Computed values

B2 Mg1 N2 [R-3m]
functional: r²SCAN
density: 3.41 g/cm3
ΔE vs. competing phases: 404 meV per atom
crystal binding energy relative to isolated atoms: 5.42 eV per atom

Ga10 Ge9 N26 Zn6 [P3]
functional: r²SCAN
density: 5.97 g/cm3
ΔE vs. competing phases: 33 meV per atom
crystal binding energy relative to isolated atoms: 4.26 eV per atom

N35 Ti29 [I4/m]
functional: r²SCAN
density: 4.85 g/cm3
ΔE vs. competing phases: 28 meV per atom
crystal binding energy relative to isolated atoms: 6.52 eV per atom
DOS at EF: 0.30 per eV per atom

Ca2CuMoO6 [P-1]
functional: r2SCAN+U
density: 4.81 g/cm3

Bi2 O6 Os1 [P4_2/mnm]
functional: r²SCAN
density: 8.73 g/cm3
ΔE vs. competing phases: 87 meV per atom
crystal binding energy relative to isolated atoms: 4.46 eV per atom
DOS at EF: 0.25 per eV per atom

Cs1 N35 Si14 Ta14 [P3]
functional: r²SCAN
density: 7.05 g/cm3
ΔE vs. competing phases: 119 meV per atom
crystal binding energy relative to isolated atoms: 6.57 eV per atom
DOS at EF: 0.13 per eV per atom

Br4 Cl6 Hg3 Ti5 [Cm]
functional: rev-vdW-DF2
density: 4.95 g/cm3
ΔE vs. competing phases: 53 meV per atom

O7 Pb2 Si2 Zn1 [Fddd]
functional: r²SCAN
density: 6.36 g/cm3
ΔE vs. competing phases: 10 meV per atom
crystal binding energy relative to isolated atoms: 5.27 eV per atom